{"formula": "Sc7HfIr16Al8", "sg": "Fm-3m", "xc": "r2SCAN", "mean linear thermal expansion at 300 K in the full quasi-harmonic approximation by r2SCAN [10⁻⁶/K]": 7.8, "share of the positive part of the expansion at 300 K that modes with a negative Grüneisen parameter cancel, by r2SCAN [%]": 0.00, "thermal stress on silicon for each kelvin (from the expansion by r2SCAN) [MPa/K]": 1.82}
{"formula": "TlRaO3", "sg": "Pm-3m, cubic", "xc": "r2SCAN", "mean linear thermal expansion at 300 K in the full quasi-harmonic approximation by r2SCAN [10⁻⁶/K]": 21.7, "share of the positive part of the expansion at 300 K that modes with a negative Grüneisen parameter cancel, by r2SCAN [%]": 0.00, "product of Young's modulus and the square of r2SCAN's mean linear expansion at 300 K [J/(m³ K²)]": 50.2}